DFT results

The (110) face of Na2CdPb (F-43m) (10.6-Å-thick slab) was studied in r2SCAN, where its E_vac − E_F equals 3.0 eV.